Calculated properties

binary-encounter-Bethe (BEB) theory on Hartree-Fock orbitals with an ωB97M-V threshold run on gaseous As(NMe2)3, name: tris(dimethylamino)arsine (remark: not checked against measurements) finished: total electron impact ionisation cross-section at 50 eV = 25.1 Å², total electron impact ionisation cross-section at 70 eV = 26.7 Å², total electron impact ionisation cross-section at 100 eV = 26.1 Å², total electron impact ionisation cross-section at 200 eV = 20.7 Å², total electron impact ionisation cross-section at 500 eV = 12.1 Å², total electron impact ionisation cross-section at 1000 eV = 7.32 Å²
r²SCAN + Boltzmann transport with a constant relaxation time run on SrAlGe in P-6m2, #187, structure optimized with r2SCAN (remark: this method missed its lab check on Hall coefficients for a constant mean free path; the lattice has imaginary phonons at 295 K in one or more functionals; the mean Hall coefficient's sign depends on the scattering that is assumed) finished: normal Hall coefficient at 295 K (low field along a, negative for n-type conduction) = 0.596 ×10⁻¹⁰ m³/C, initial slope dρ_H/dB of the ordinary Hall resistivity at 295 K for B ∥ c (negative if electron-like) = -0.369 ×10⁻¹⁰ m³/C, direction-averaged ordinary low-field Hall coefficient RH at 295 K (negative for electrons) = 0.274 ×10⁻¹⁰ m³/C
r²SCAN+rVV10 run on wurtzite AlN with Si on 6.25% of the cation sites and compensating vacancies on 2.08% of the cation sites, (0001) film at 0% biaxial strain, one quasi-random Al44Si3N48 cell (remark: not checked against measurements) finished: static relative permittivity εr normal to c at constant strain = 7.92, εzz (static, z ∥ c) at constant strain = 9.31
r²SCAN run on corundum (Al₂O₃), substitutional ruthenium on the aluminum site (Ru_Al) (remark: the spin is unsure) finished: μ_Ru in the PAW sphere at defect charge state q = +1 = 1.58 Bohr magnetons, μ_Ru in the PAW sphere at defect charge state q = 0 = 0.86 Bohr magnetons
HSE06 ΔSCF on r²SCAN+rVV10 geometries run on NH₂- and NH-covered beta-phase Si₃N₄(0001) (6.0 and 6.0 per nm², respectively), C atom (in C6H18HfN3; bonded to 2 H, N and C; one of 2 alike) of the adsorbed product of the step N-Hf(NEtMe)3* + NH3 → N-Hf(NH2)(NEtMe)2* + HNEtMe (earlier: Hf(NEtMe)4 binds at N-H and loses NEtMe as HNEtMe), coverage 0.67 × 10¹⁴ cm⁻² (remark: its lab check passed, but had no case like this; the product may have lower forms) finished: C 1s core ionization energy (relative to the vacuum level of the surface with no adsorbate, calibrated using one experimental peak) = 289.19 eV
r²SCAN+rVV10 run on one Zr atom on free-standing graphene with a four-atom hole (one C and its three neighbours), where it lands, in a periodic sheet of 68 atoms finished: work function on the side with the atom = 4.20 eV
r²SCAN run on WSi2 in I4/mmm, free-standing 0.91 nm thick (110) film, 4 atomic layers (remark: not checked against measurements) finished: formation energy per atom relative to the parent bulk crystal at 0 K = 0.444 eV atom⁻¹, excess energy normalized by the nominal surface area at 0 K = 2.41 J/m2
ωB97M-V/SMD//B3LYP-D4 with 12 explicit outer waters run on the aqueous equilibrium [Hf(OH)6]²⁻ + H2O2 ⇌ [Hf(O2)(OH)4(H2O)]²⁻ + H2O, ligand, in any protonation state: peroxide (remark: not checked against measurements, and ωB97M-V/SMD's mean absolute error on binding constants is 1.8 log units; a structure keeps a stray imaginary mode) finished: log K value for the reaction at 25 °C = 4.5, standard Gibbs free energy change for the reaction at 25 °C = -25.6 kJ/mol
harmonic transition-state theory on rev-vdW-DF2 run on the reaction HCOOH* + F* → HCOO* + HF* on Mo(321) (remark: this method missed its lab check on barriers) finished: log10 of the forward rate constant in s⁻¹ at 200 °C, per site at unit coverages = 5.8, log10 of the forward rate constant in s⁻¹ at 300 °C, per site at unit coverages = 6.9, log10 of the forward rate constant in s⁻¹ at 400 °C, per site at unit coverages = 7.7, log10 of the reverse rate constant in s⁻¹ at 300 °C, per site at unit coverages = 11.8
r²SCAN+rVV10//rev-vdW-DF2 run on reaction Al(EtCp)I2* → AlI2* + (EtCp)* on Al/Co-terminated CoAl(110) (remark: this method puts whole depositions too far uphill; a bond is so stretched that an adsorbate may be little more than its pieces; the slab's lower magnetic state isn't used) finished: reaction energy at infinite separation of the adsorbed species = 0.33 eV
CCSD(T)//ωB97X-D3(BJ) run on negative-ion formation pathway Co(O₂CH) + e⁻ → O₂CH⁻ + Co in the gas phase (remark: not checked against measurements) finished: thermodynamic threshold energy at 0 K = 0.72 eV
HSE06 on r²SCAN geometries run on amorphous In-Ga-Zn oxide (In:Ga:Zn = 5:1:6), O atom (bonded to 1 In, 1 Ga and 1 Zn; 2.79 Å from the defect) at an O vacancy (charge +2; the missing O was bonded to 1 In, 1 Ga and 2 Zn; nearest metals In at 2.2 Å, Zn at 2.6 Å, Zn at 2.8 Å, Ga at 2.9 Å and Zn at 3.0 Å) (remark: such values missed their lab check; a learned potential made the glass; the structure isn't a minimum in HSE06) finished: ¹⁷O quadrupolar coupling constant C_Q = 3.17 MHz
r²SCAN run on TiBe in Pm-3m, #221, structure optimized with r2SCAN finished: ρ₀λ figure of merit in the constant-mean-free-path approximation = 29.9 ×10⁻¹⁶ Ω m²
r²SCAN molecular dynamics run on clean Si(100) surface with the p(2×2) buckled-dimer reconstruction, one impact of a neutral 25 eV Ar atom, incident perpendicular to a 0 K slab, targeted 0.1 Å from the uppermost Si atom, undeflected path passing 0.10 Å from a top Si atom and 1.82 Å from one 1.4 Å below the top, depths positive below and negative above the uppermost host atom (remark: one trajectory, not a mean) finished: ΔE_pot at 1.2 fs = 0.02 eV, ΔE_pot at 7.1 fs = 0.19 eV, ΔE_pot at 13.1 fs = 1.09 eV, ΔE_pot at 19.2 fs = 3.57 eV, ΔE_pot at 26.4 fs = 9.76 eV, ΔE_pot at 28 fs = 8.68 eV
HSE06-D3(BJ)//r²SCAN+rVV10 run on five-coordinate site of ScF₃(100), reaction Sc* + 3 F* + HCOOH(g) → Sc vacancy + ScF2(HCOO)(g) + HF(g) at a top Sc atom (originally bonded to 5 F), periodic surface cell, 1.62 nm² in area (remark: r2SCAN+rVV10 missed its lab check on which materials etch; the vacancy's form may be peculiar to r2SCAN+rVV10) finished: overall reaction energy per removed atom = 5.46 eV
r²SCAN on PBEsol geometries run on W in Im-3m, P on W's site at the 1/2⟨111⟩ screw dislocation, Burgers vector 1/2⟨111⟩, line along ⟨111⟩, one defect per 8.2 Å of line (remark: this method missed its lab check) finished: dislocation binding energy Eb (Eb > 0 means attraction) = 1.33 eV
RPBE-D3//r²SCAN+rVV10 run on MgCp2 adsorbed on bare amorphous InGaZnO4, coverage 0.86 per nm², reacted: split into MgC5H5 (on O and Zn) and C5H5 (on In), 5 Mg-C bonds opened (remark: not checked against measurements; one small patch, and a learned potential made the glass; other products may be lower) finished: reactive adsorption energy relative to the gas-phase molecule (negative = exothermic) = -3.12 eV
r²SCAN+rVV10 run on TiN (100), bare, bis(ethylcyclopentadienyl)ruthenium adsorbed on a full inhibitor layer of CF3COOH (bound by CF3COOH → C2O2F3* + ½ H2; 5.6 per nm²), less one molecule per cell,, 1.78 nm² of surface per supercell (remark: not checked against measurements) finished: molecular adsorption energy (negative if bound) = -0.68 eV
ωB97X-D3(BJ) run on gaseous GaH2(NEt2)⁻, doublet, anion of: (diethylamido)dihydridogallium (remark: the ion is at best metastable) finished: Hirshfeld atomic charge of Ga = -0.08 e, Hirshfeld charge on each terminal H atom bonded to the central Ga = -0.21 e, Hirshfeld partial charge on the diethylamino group = -0.50 e, Hirshfeld spin population on the Ga atom = 0.73, Hirshfeld spin density on each terminal H of the central Ga atom = 0.05, spin population on the NEt₂ group from Hirshfeld partitioning = 0.16
PBE0-D3(BJ)//ωB97X-D3(BJ) run on the gas-phase dissociative electron attachment e⁻ + BCl3(NCMe) → BCl2(NCMe) + Cl⁻, NCMe: acetonitrile (remark: not checked against measurements) finished: thermodynamic threshold energy at 0 K = -0.04 eV
r²SCAN run on amorphous mixed oxide of indium, gallium and zinc in the atomic proportions 1:4:1, O atom (bonded to 2 Ga and 1 Zn; 3.46 Å from the defect) at an O vacancy holding two H (charge 0; as two H on metals; the missing O was bonded to 3 Ga; nearest metals Ga at 1.8 Å, Ga at 2.0 Å, Ga at 2.4 Å, Ga at 2.8 Å and Zn at 3.2 Å) (remark: not checked against measurements; a learned potential made the glass; with the core hole its sign may differ) finished: O 1s binding energy shift without final-state effects, relative to the O average in the defect-free film = -0.40 eV, initial-state O 1s core-level shift (CLS) from the same atom's binding energy in the pristine structure = 0.00 eV
rev-vdW-DF2 run on Al(CH₃)I* → Al(CH₃)* + I* on the Al-terminated Al₃Ti(110) surface (remark: this method missed its lab check; the top lies below the separated reactants or products) finished: forward barrier Ea,fwd, referenced to the adsorbed reactant = 0.04 eV
GGA-PBEsol run on rutile TiO₂ with 2 Ga_Ti and 1 V_O per 8-f.u. cell, lowest-energy ordering identified, epitaxial (001) film strained biaxially by 0%, P1, parent rutile axes with a ≤ b, single-domain state at T = 0 K, strain held fixed (remark: the same calculation in r2SCAN+rVV10 missed its lab check; functionals disagree on whether it's polar; the cell is polar, so this may be a frozen ferroelectric's response; r2SCAN+rVV10 missed a lab check of how strain shifts anatase's soft mode; undoped rutile TiO2 comes out much too soft) finished: field-induced polarization perpendicular to the film at 1 MV/cm, for the softer field polarity = 5.24 μC/cm², stored energy density at an out-of-plane field of 1 MV/cm in the softer direction = 2.62 J/cm³
CCSD(T)//PBE0-D3(BJ) run on the gas-phase reaction Ca(dmap)2 + H2O → Ca(OH)(dmap) + Hdmap, dmap: 1-dimethylamino-2-propoxo (remark: not checked against measurements; the saddle lies below the separated products; the reactants first form a complex; the barrier from the reactants' complex may be much higher) finished: enthalpy of activation, ΔH‡, at T = 298 K for a single step, with separated reactants as the zero of enthalpy = -96.4 kJ/mol
B2GP-PLYP-D3(BJ)//ωB97X-D3(BJ) run on electron-induced ionization and fragmentation of an isolated Pd(OAc) molecule into atomic palladium and a rearranged OAc⁺ ion (2 outgoing electrons) (remark: not checked against measurements) finished: thermodynamic threshold energy at 0 K = 10.40 eV
transition-state theory on RPBE with PBEsol's prefactor run on a single Mo adatom at a B step (with a triangular microfacet) of Ru(0001) (remark: the same calculation in r2SCAN+rVV10 missed its lab check on barriers) finished: adatom jump rate per path on the terrace at 25 °C = 2200 s⁻¹, adatom jump rate per path on the terrace at 100 °C = 150000 s⁻¹, adatom jump rate per path on the terrace at 250 °C = 1.9e+07 s⁻¹, adatom jump rate per path on the terrace at 400 °C = 2.8e+08 s⁻¹
HSE run on interstitial S inside the layer in free-standing monolayer 1T-PtS2 (remark: the same atoms are lower as another defect; such sites, shapes and spins missed their lab check) finished: N_↑ − N_↓ (q = 0) = 2 Bohr magnetons, N_↑ − N_↓ (q = -1) = 1 Bohr magnetons
DD-r²SCAN run on 4H-SiC in P6₃mc, #186, fluorine–oxygen defect pair (Fᵢ–Oᵢ), most stable configuration of each charge state (remark: not checked against measurements) finished: charge-state -1 relaxation volume, Fermi level pinned to the valence band edge = 16.4 Å^3, relaxation volume in charge state -1 with the Fermi level at the conduction band minimum = 15.9 Å^3, formation energy shift per percent of tensile biaxial (001) strain, q = -1, at EF = EV = -175 meV/%, minimum ∂E_form/∂ε over orientations, uniaxial tension along [100] with lateral relaxation, charge state -1, Fermi level at Ev = -85 meV/%, formation energy change per unit tensile strain under [100] uniaxial stress, highest value over orientations, q = -1, EF at the valence band maximum = -39 meV/%
GGA-PBEsol run on Sr₂TiO₄ in the Ruddlesden-Popper structure with 1 substitutional Ba on the Sr sublattice per 4-formula-unit cell, P4mm symmetry, relaxed to zero stress, a ≤ b along the ideal RP parent axes (remark: not checked against measurements; the cell is polar, so this may be a frozen ferroelectric's response; includes local shifts around the defects) finished: P_ionic from formal oxidation states = 1.0 μC/cm²
scalar-relativistic ωB97M-V run on B–Mg pair (neutral atoms, isolated), lowest-energy electronic solution found, head-on encounter, energy as ECM (remark: not checked against measurements) finished: r_min(E = 1000 eV) = 0.2474 angstrom, r_min(E = 3000 eV) = 0.133 angstrom
PBE0-D3(BJ)//ωB97X-D3(BJ) run on gas-phase dissociative ionization e⁻ + SiH2(vinyl) → SiH2⁺ + C2H3 + 2 e⁻ (remark: not checked against measurements) finished: thermodynamic threshold energy at 0 K = 12.28 eV
ωB97M-V//ωB97X-D3(BJ) run on the gas-phase dissociation nOctSH⁻ (in loosely held pieces) → CH2CH2CH2CH2CH2CH2SH + C2H5⁻, parent molecule: 1-octanethiol (remark: not checked against measurements; the ion is at best metastable) finished: ΔE_diss(0 K) = 3.48 eV